Computed values

c-boron nitride, chlorine at an interstitial site (Clᵢ) | DD-RSH-CAM | d_min(Cl–B), q = +1: 1.60 Å | d_min(Cl–B), q = 0: 1.58 Å | d_min(Cl–B), q = -1: 1.63 Å